Calculated properties

ordered AlP0.8Sb0.2 (space group I-4) ((001) biaxial strain, ε = -3%) was studied in B1WC, where its calculated smallest direct gap equals 2.127 eV.